{"compound": "W-doped SnO2 (P42/mnm, 4.17% of Sn sites substituted, 1.1×10²¹ cm⁻³)", "system": "periodic array of neutral dopants, at the undoped r2SCAN lattice, no spin-orbit coupling", "method": "r2SCAN meta-GGA", "remark": "not checked against measurements; dopant states pin the Fermi level, so the carrier count is an estimate", "calculated average majority-spin in-gap impurity band energy relative to the VBM [eV]": 1.69, "calculated low-energy edge of the spin-majority impurity band (IB) in the forbidden gap, measured from the VB top [eV]": 1.66, "calculated upper edge of the majority-spin impurity band in the gap, measured from the valence band maximum [eV]": 1.70, "occupancy of the majority-spin in-gap impurity band [%]": 100, "degree of localisation on W of the majority-spin impurity band in the gap [%]": 71, "total projected weight on W's neighbors of the in-gap impurity states in the majority spin channel [%]": 8}
{"compound": "Nb-doped SnO2 (P42/mnm, 6.25% of Sn sites substituted, 1.7×10²¹ cm⁻³)", "system": "periodic array of neutral dopants, at the undoped r2SCAN lattice, no spin-orbit coupling", "method": "HSE06 on r²SCAN geometries", "remark": "not checked against measurements", "calculated average majority-spin in-gap impurity band energy relative to the VBM [eV]": 2.95, "calculated low-energy edge of the spin-majority impurity band (IB) in the forbidden gap, measured from the VB top [eV]": 2.82, "calculated upper edge of the majority-spin impurity band in the gap, measured from the valence band maximum [eV]": 3.01, "occupancy of the majority-spin in-gap impurity band [%]": 100, "degree of localisation on Nb of the majority-spin impurity band in the gap [%]": 76, "total projected weight on Nb's neighbors of the in-gap impurity states in the majority spin channel [%]": 5}
{"compound": "crystalline silicon (Fd-3m) with 9.2×10²⁰ cm⁻³ of nitrogen impurities occupying 1.85% of the lattice sites", "system": "periodic array of neutral dopants, at the undoped r2SCAN lattice, site symmetry 3m, no spin-orbit coupling", "method": "LAK on r²SCAN geometries", "remark": "not checked against measurements; another form is close in energy, and other methods may prefer it", "calculated average majority-spin in-gap impurity band energy relative to the VBM [eV]": 0.08, "calculated low-energy edge of the spin-majority impurity band (IB) in the forbidden gap, measured from the VB top [eV]": -0.10, "calculated upper edge of the majority-spin impurity band in the gap, measured from the valence band maximum [eV]": 0.26, "occupancy of the majority-spin in-gap impurity band [%]": 100, "degree of localisation on N of the majority-spin impurity band in the gap [%]": 15, "total projected weight on N's neighbors of the in-gap impurity states in the majority spin channel [%]": 38}
{"compound": "In-substituted 3C-SiC (F-43m, 0.926% of the Si sublattice, dopant concentration 4.5×10²⁰ cm⁻³)", "system": "periodic array of neutral dopants, at the undoped r2SCAN lattice, no spin-orbit coupling", "method": "TASK on r²SCAN geometries", "remark": "not checked against measurements; its carriers are neither clearly free nor bound; the valence band edge is ill-defined", "calculated average majority-spin in-gap impurity band energy relative to the VBM [eV]": 0.06, "calculated low-energy edge of the spin-majority impurity band (IB) in the forbidden gap, measured from the VB top [eV]": 0.03, "calculated upper edge of the majority-spin impurity band in the gap, measured from the valence band maximum [eV]": 0.11, "occupancy of the majority-spin in-gap impurity band [%]": 71, "degree of localisation on In of the majority-spin impurity band in the gap [%]": 8, "total projected weight on In's neighbors of the in-gap impurity states in the majority spin channel [%]": 20}
{"compound": "2H-WS2 (P63/mmc) with Br on 1.56% of the S sites (5.7×10²⁰ cm⁻³)", "system": "bulk layered crystal, periodic array of neutral dopants, at the undoped r2SCAN+rVV10 lattice, no spin-orbit coupling", "method": "LAK on r²SCAN+rVV10 geometries", "remark": "not checked against measurements; its carriers are neither clearly free nor bound", "calculated average majority-spin in-gap impurity band energy relative to the VBM [eV]": 1.14, "calculated low-energy edge of the spin-majority impurity band (IB) in the forbidden gap, measured from the VB top [eV]": 0.98, "calculated upper edge of the majority-spin impurity band in the gap, measured from the valence band maximum [eV]": 1.27, "occupancy of the majority-spin in-gap impurity band [%]": 59, "degree of localisation on Br of the majority-spin impurity band in the gap [%]": 8, "total projected weight on Br's neighbors of the in-gap impurity states in the majority spin channel [%]": 52}
{"compound": "gallium-doped 4H-SiC (P6_3mc) containing 1.0×10²¹ cm⁻³ of substitutional Ga_C (2.08% of that sublattice)", "system": "periodic array of neutral dopants, site beside 4 Si (hexagonal), at the undoped r2SCAN lattice, site symmetry 3m, no spin-orbit coupling", "method": "TASK on r²SCAN geometries", "remark": "not checked against measurements; another form is close in energy, and other methods may prefer it; the valence band edge is ill-defined", "calculated average majority-spin in-gap impurity band energy relative to the VBM [eV]": 0.72, "calculated low-energy edge of the spin-majority impurity band (IB) in the forbidden gap, measured from the VB top [eV]": 0.62, "calculated upper edge of the majority-spin impurity band in the gap, measured from the valence band maximum [eV]": 0.85, "occupancy of the majority-spin in-gap impurity band [%]": 100, "degree of localisation on Ga of the majority-spin impurity band in the gap [%]": 30, "total projected weight on Ga's neighbors of the in-gap impurity states in the majority spin channel [%]": 23}
{"compound": "bromine-doped 2H-MoSe2 (P63/mmc) at a doping level of 5.0×10²⁰ atoms/cm³ (1.56% Se-site substitution)", "system": "bulk layered crystal, periodic array of neutral dopants, at the undoped r2SCAN+rVV10 lattice, no spin-orbit coupling", "method": "TASK on r²SCAN+rVV10 geometries", "remark": "not checked against measurements; its carriers are neither clearly free nor bound", "calculated average majority-spin in-gap impurity band energy relative to the VBM [eV]": 1.16, "calculated low-energy edge of the spin-majority impurity band (IB) in the forbidden gap, measured from the VB top [eV]": 1.02, "calculated upper edge of the majority-spin impurity band in the gap, measured from the valence band maximum [eV]": 1.24, "occupancy of the majority-spin in-gap impurity band [%]": 49, "degree of localisation on Br of the majority-spin impurity band in the gap [%]": 6, "total projected weight on Br's neighbors of the in-gap impurity states in the majority spin channel [%]": 56}
{"compound": "C-doped InP (F-43m, 6.1×10²⁰ cm⁻³, 3.12% of In sites substituted)", "system": "periodic array of neutral dopants, at the undoped r2SCAN+rVV10 lattice, site symmetry 3m, no spin-orbit coupling", "method": "TASK on r²SCAN geometries", "remark": "not checked against measurements; another form is close in energy, and other methods may prefer it", "calculated average majority-spin in-gap impurity band energy relative to the VBM [eV]": 0.37, "calculated low-energy edge of the spin-majority impurity band (IB) in the forbidden gap, measured from the VB top [eV]": 0.31, "calculated upper edge of the majority-spin impurity band in the gap, measured from the valence band maximum [eV]": 0.42, "occupancy of the majority-spin in-gap impurity band [%]": 100, "degree of localisation on C of the majority-spin impurity band in the gap [%]": 28, "total projected weight on C's neighbors of the in-gap impurity states in the majority spin channel [%]": 21}